Computed values

formula  case  theory  remark  perpendicular kinetic energy E⊥ of Cl at 10.3 fs [eV]  perpendicular kinetic energy E⊥ of Cl at 20.8 fs [eV]  perpendicular kinetic energy E⊥ of Cl at 34.3 fs [eV]  perpendicular kinetic energy E⊥ of Cl at 50.8 fs [eV]  perpendicular kinetic energy E⊥ of Cl at 68.8 fs [eV]  perpendicular kinetic energy E⊥ of Cl at 91.3 fs [eV]
initially bare amorphous InGaZnO4, then modified (added HCl: 1.7 per nm²)  recoil ejection of Cl from the surface, kick along the outward normal to the Cl atom, which has 1 Cl-Ga bond to the surface and lies 0.61 Å below the highest atom, 1.16 nm² cell at 0 K, one trajectory after a recoil of 5.158 eV  r2SCAN molecular dynamics  a learned potential made the glass  4.31  3.22  2.24  1.50  1.12  0.85